Simulation summary

GGA-PBEsol predicts that a (101)-oriented film of ZrCo2Ni4 (thickness ≈ 11 Å, indices referred to the ordered cell) has a magnetization M of 0.6 μB/atom.
GGA-PBEsol predicts that a vanadium-for-manganese substitution in G-phase MnAl12 (1/4 substitution) has a mean density of states in a window of roughly ±0.4 eV centred on E_F of 0.349 states/eV per atom.